Simulation summary

amorphous In-Ga-Zn-O (In:Ga:Zn = 3:2:1), 13 O atoms (those within 4 Å of the defect) at an O vacancy holding one H (charge -1; as H on metal; the missing O was bonded to 1 In, 1 Ga and 1 Zn; nearest metals Zn at 1.9 Å, Ga at 1.9 Å, In at 2.2 Å, Ga at 3.2 Å and In at 3.7 Å) by r2SCAN meta-GGA (remark: not checked against measurements; a learned potential made the glass; metals trap two of the electrons, and in HSE06 such forms are almost never as stable as charge +1; without the cell's charged background, about 0.2 eV higher per unit of positive charge) => initial-state contribution to the mean oxygen 1s binding-energy shift from the same atoms in the absence of the defect -0.12 eV
MoCl5(a) → MoCl4(a) + Cl(a) on the Mo(321) surface with a preadsorbed silicon density of 5.4 atoms/nm², 1.11 nm² cell by harmonic transition-state theory on r²SCAN+rVV10//rev-vdW-DF2 (remark: the same calculation in rev-vdW-DF2 missed its lab check on clean surfaces' barriers; may be too fast, as any rise to the separated fragments isn't counted) => log10 of the reactive sticking coefficient at 300 °C 0.0
Al2SbAs in P-4m2, Be_Al defect, an ordered alloy, with the pure elements as reservoirs by r²SCAN+rVV10 with HSE06 band edges (remark: not checked against measurements) => defect formation energy E^f for a mid-gap Fermi level 0.89 eV, preferred defect charge q with the electron chemical potential at mid-gap -1 e
WS2 (tungsten disulfide) in P6_3/mmc, 2H polytype, in tension along [10-10], other stresses relaxed by r²SCAN+rVV10 => transverse strain perpendicular to the loading direction and to [-12-10] at 15% tensile strain -2.5 %, transverse strain perpendicular to the loading direction and to [-12-10] at 17.5% tensile strain -2.8 %, transverse strain perpendicular to the loading direction and to [-12-10] at 20% tensile strain -3.1 %, transverse strain perpendicular to the loading direction and to [-12-10] at 22.5% tensile strain -3.5 %, transverse strain perpendicular to the loading direction and to [-12-10] at 25% tensile strain -3.8 %, transverse strain perpendicular to the loading direction and to [-12-10] at 27.5% tensile strain -4.1 %
magnesium adatom on silver (100) by transition-state theory on RPBE with r²SCAN+rVV10's prefactor (remark: the same calculation in r2SCAN+rVV10 missed its lab check on barriers) => hop frequency per pathway in the easiest direction at 25 °C 7.1e+06 s⁻¹, hop frequency per pathway in the easiest direction at 100 °C 1.1e+08 s⁻¹, hop frequency per pathway in the easiest direction at 250 °C 2.3e+09 s⁻¹, hop frequency per pathway in the easiest direction at 400 °C 1.3e+10 s⁻¹
reaction Ta(NH3)Cp(CO)3* → TaCp(CO)3* + NH3* on N-terminated ε-TaN(10-11) by optB88-vdW//rev-vdW-DF2 (remark: the same calculation in rev-vdW-DF2 missed its lab check) => forward barrier Ea,fwd, referenced to the adsorbed reactant 0.15 eV
C-type yttrium oxide, O_i-O_i associate, charge -1, spin 1/2, about C1 symmetry, nucleus: Y with 7 O at 2.22 to 2.47 Å, 2.31 Å from the atom with the most spin by HSE06 hybrid DFT (remark: this charge is never the stable one; the isotropic part lacks core polarization) => ⁸⁹Y isotropic hyperfine coupling constant -7.56 MHz, anisotropic ⁸⁹Y hyperfine parameter b (A∥ = a + 2b) -2.42 MHz
CuAl2 (copper dialuminide) in I4/mcm, C16 structure, in tension along [100], other stresses relaxed by DFT (PBEsol) => true axial stress σt under 1% tensile strain 1.64 GPa, true axial stress σt under 2.5% tensile strain 3.97 GPa, true axial stress σt under 5% tensile strain 7.28 GPa, true axial stress σt under 7.5% tensile strain 10.6 GPa, true axial stress σt under 10% tensile strain 11.6 GPa, true axial stress σt under 11.2% tensile strain 11.9 GPa
the reaction SiH3N(CH3)2* → SiH2N(CH3)2* + H* on Ni/Si-terminated NiSi(111) precovered with 6.9 Cl per nm², 1.16 nm² cell by harmonic transition-state theory on RPBE//rev-vdW-DF2 (remark: the surface itself rearranges; the layer rearranges into a higher form than its reference, and a lower one may exist; may be too fast, as any rise to the separated fragments isn't counted) => common logarithm of the reaction probability per surface collision from the gas phase at 300 °C, layer blocking not included -21.1
theta-alumina, Hf_Al-Si_Al associate, charge -1, spin 1/2, on the Al site with 4 O at a mean 1.77 Å and the Al site with 6 O at a mean 1.93 Å, about Cs symmetry, nucleus: Hf with 6 O at 2.03 to 2.35 Å, part of the defect and with the most spin by PBEsol on HSE06 geometries (remark: hardly checked against measurements for such a metal; the orbital term is left out, and may be large; the isotropic part lacks core polarization) => ¹⁷⁷Hf Fermi contact hyperfine interaction 54.1 MHz, axial part (A∥ − A_iso)/2 of the ¹⁷⁷Hf hyperfine tensor 11.9 MHz
the reaction SiH4* → SiH3* + H* on Si-terminated tetragonal MoSi2(112) precovered with 4.0 PF3 per nm², 1.24 nm² cell by rev-vdW-DF2 (remark: this method missed its lab check on clean surfaces' barriers; the layer has a lower arrangement that the search missed; the surface itself rearranges; counts from the reactant's rearranged layer; the top may be too high, as its layer is in a higher form than the reactant's; the search may have missed a lower arrangement of the layer) => transition-state energy referenced to the vapor-phase reactant 0.51 eV, transition-state energy relative to that on the clean surface, both referenced to the gas phase 0.28 eV
α-PbO2-type TiO2 supercell of 16 formula units with 2 Ti replaced by Ga and another 1 by Mo, lowest arrangement found, stress-free, space group P1 by HSE06 on r²SCAN+rVV10 geometries (remark: not checked against measurements; the α-PbO2-type cell's phonons weren't tested) => calculated band gap 3.62 eV
non-crystalline InGaZnO4, O atom (bonded to 2 In and 1 Ga; to 2 In and 2 Ga without the defect; 3.11 Å from the defect) at an O vacancy holding one H (charge -1; as H on metal; the missing O was bonded to 1 Ga and 3 Zn; nearest metals Zn at 1.6 Å, Zn at 1.8 Å, Ga at 1.9 Å, Zn at 2.0 Å and In at 3.4 Å) by LAK on r²SCAN geometries (remark: such values missed their lab check; a learned potential made the glass; metals trap two of the electrons, and in HSE06 such forms are almost never as stable as charge +1; the sign means little, as η is near 1) => nuclear quadrupole coupling constant C_Q of ¹⁷O -3.50 MHz
InAl3As4 in P-43m, Ti_i defect, an ordered alloy, with the pure elements as reservoirs by r²SCAN with HSE06 band edges (remark: a lower state may be missing; not checked against measurements) => defect formation energy E^f for a mid-gap Fermi level 1.38 eV, preferred defect charge q with the electron chemical potential at mid-gap 1 e
bixbyite indium oxide, Ga_In-Mo_In associate, charge +1, spin 1, on the In site with 6 O at a mean 2.18 Å and the In site with 6 O at a mean 2.19 Å, about C1 symmetry, nucleus: In with 6 O at 2.16 to 2.27 Å, 3.38 Å from the atom with the most spin by HSE06 hybrid DFT => ¹¹⁵In nuclear quadrupole coupling constant 180 MHz, η_EFG 0.24, Voronoi spin population of the atom 0.010 electrons, s contribution to the site's PAW-sphere spin magnetisation 0.008 electrons, l = 1 component of the spin population in the atom's PAW sphere 0.003 electrons, d-orbital spin population in the atom's PAW sphere 0.001 electrons
NbC (niobium carbide) in Fm-3m, Ir diffusion by exchange with a vacancy, on Nb's site, paired with a vacancy of Nb by RPBE on r²SCAN geometries (remark: the same calculation in r2SCAN missed its lab check; the ideal crystal is unstable in this method) => activation energy of diffusion at a fixed vacancy concentration 3.69 eV
amorphous Ga-Zn mixed oxide with a molar Ga-to-Zn ratio of 2:1, O atom (bonded to 2 Ga and 1 Zn; 3.62 Å from the defect) at an O vacancy holding one H (charge -1; as H on metal; the missing O was bonded to 2 Ga and 1 Zn; nearest metals Ga at 1.7 Å, Zn at 2.0 Å, Ga at 2.5 Å, Zn at 3.0 Å and Ga at 3.1 Å) by LAK on r²SCAN geometries (remark: such values missed their lab check; a learned potential made the glass; metals trap two of the electrons) => nuclear quadrupole coupling constant C_Q of ¹⁷O 5.97 MHz
amorphous In-Zn oxide (In:Zn = 5:1), In atom (bonded to 6 O at 2.06 to 2.46 Å), defect-free, quenched sample 3 by HSE06 on r²SCAN geometries (remark: such values missed their lab check, which had only other elements; a learned potential made the glass) => ¹¹⁵In quadrupolar coupling constant C_Q 308 MHz
rock salt AlN with Be on 8.33% of the cation sites and Si on 8.33% of the cation sites, stress-free, one quasi-random Al40Be4Si4N48 cell by DFT (PBEsol) (remark: not checked against measurements) => lattice constant a 4.015 angstrom
gaseous Ru(CO)(tBu-dad)⁺, doublet, rearranged, cation of: carbonyl(1,4-di-tert-butyl-1,4-diazabutadiene)ruthenium by ωB97X-D3(BJ) => Ru-C distance (min.) 1.923 angstrom, Ru-N distance (min.) 2.008 angstrom
Ni2Al3 in P-3m1, Nb migration by the vacancy mechanism, on Ni's site, paired with a vacancy of Ni by r2SCAN meta-GGA => QTAIM (Bader) net atomic charge of Nb at the saddle point -0.32 e, local magnetic moment on Nb in the transition state 0 Bohr magnetons, defect relaxation volume in the saddle-point configuration 13.3 Å^3, minimum Nb-Al distance at the transition state 2.58 angstrom, minimum Nb-Ni distance at the transition state 2.64 angstrom
bare zinc-blende ZnS(110), surface Zn atom (bonded to 3 S, and to N of the adsorbate; level with the adsorbate-free surface's top heavy atom) beside intact adsorbed SiMe3(NMe2), coverage 0.82 per nm² by r²SCAN on r²SCAN+rVV10 geometries => Zn Bader charge (ground state) 0.99 e, Q_Bader of Zn (final state, incl. core-hole charge) 1.48 e
TS2 for cleavage of the Zn–S bond of the ZnS model cluster Zn(OH)(H2O)2-SH by HCl in water, 3 further explicit waters, etchant at 1 mol/L, its parts already together, a path on which the metal first binds the new group; at this point: Zn-S breaks by ωB97M-V/SMD//B3LYP-D4 => Zn–S(leaving group) Wiberg bond index 0.07, charge of the central Zn in Knizia's intrinsic atomic orbital scheme 1.50 e, net atomic charge of the leaving S from IAO population analysis -0.85 e
reaction Al(N(CH3)2)3* → Al(N(CH3)2)2* + N(CH3)2* on Al/Sc-terminated Al3Sc(111) precovered with 6.9 Cl per nm², 2.03 nm² cell by optB88-vdW//rev-vdW-DF2 (remark: the same calculation in rev-vdW-DF2 missed its lab check on clean surfaces' barriers; the layer rearranges into a higher form than its reference, and a lower one may exist) => forward barrier Ea,fwd, referenced to the adsorbed reactant 0.58 eV
amorphous In-Ga-Zn oxide (In:Ga:Zn = 10:1:1), In atom (bonded to 6 O; to 5 O without the defect; 3.76 Å from the defect) at an O vacancy (charge 0; the missing O was bonded to 4 In; nearest metals In at 1.4 Å, In at 2.1 Å, In at 2.2 Å, In at 2.5 Å and In at 3.8 Å) by HSE06 on r²SCAN geometries (remark: such values missed their lab check, which had only other elements; a learned potential made the glass; it may ionize in a larger cell) => ¹¹⁵In quadrupolar coupling constant C_Q 382 MHz
reaction Ru(CH3)Cp(CO)2* → Ru(cyclo[CCHCHCHCH])(CH3)(CO)2* + H* on Ru(0001) by harmonic transition-state theory on optB88-vdW//rev-vdW-DF2 (remark: the same calculation in rev-vdW-DF2 missed its lab check on barriers; a ligand is bound by another atom than usual; an adsorbate's ring lies on the surface, and has nearly left its metal; it probably has a faster way to split) => log10 of the backward rate constant in site⁻¹ s⁻¹ at 300 °C and unit coverages -2.8
2-atom Sb nanocluster on the Si(100)-(2×1) surface whose dimer atoms are each terminated by one H, unreacted with the surface by DFT (PBEsol) (remark: the same calculation in r2SCAN+rVV10 missed its lab check; rests on an intact structure that is metastable against reacting with the surface) => E_upright/heaped − E_flat -0.04 eV
one C atom on suspended monolayer hexagonal BN with a tetravacancy of one N and its three bonded neighbours, where it lands by RPBE-D3(0) on r²SCAN+rVV10 geometries (remark: bonds of the sheet break open) => net spin magnetisation 2 Bohr magnetons
PdSi in Pnma, free-standing 0.64 nm diameter [100] nanowire, 12 atoms per repeat, as Pd6Si6 by r2SCAN meta-GGA => calculated electronic band gap 0.05 eV [measured: undoped PdSi (B31, Pnma): band gap 0 eV (a metal, no gap)]
tetragonal P4mm BaTiO3 (001) grown on a SrO-terminated SrRuO3(001) bottom electrode and capped with an Al(001) top electrode, in short circuit, 17 cation planes thick, ending in TiO2, cubic perovskite SrRuO3 and fcc Al strained to fit the film, abrupt single-domain model, polarized away from the top interface, planes counted from the interface that the polarization points away from by r²SCAN+rVV10 (remark: not checked against measurements; an electrode reconstructed) => DOS at the Fermi level in cation layer 1 0.65 per eV per cation, DOS at the Fermi level in cation layer 2 0.0084 per eV per cation, DOS at the Fermi level in cation layer 3 0.46 per eV per cation, DOS at the Fermi level in cation layer 4 0.0043 per eV per cation, DOS at the Fermi level in cation layer 5 0.23 per eV per cation, DOS at the Fermi level in cation layer 6 0.0022 per eV per cation
gaseous SiCl2Br, name: bromodichlorosilyl radical by G0W0@ωB97X-D3(BJ)//ωB97X-D3(BJ) (remark: not checked against measurements) => IE of occupied level 7, numbered from the top with degenerate levels merged 13.8 eV, IE of occupied level 8, numbered from the top with degenerate levels merged 14.3 eV, IE of occupied level 9, numbered from the top with degenerate levels merged 14.7 eV, IE of occupied level 10, numbered from the top with degenerate levels merged 17.3 eV, IE of occupied level 11, numbered from the top with degenerate levels merged 17.8 eV, IE of occupied level 12, numbered from the top with degenerate levels merged 24.8 eV
Ta on Ru's site in amorphous Ru80P20, mean over sites by r2SCAN meta-GGA (remark: this method missed its lab check; a learned potential made the glass; sites were chosen for an easy hop of the host's atom) => relative activation energy for vacancy hopping vs Ru (barrier difference less binding) -0.56 eV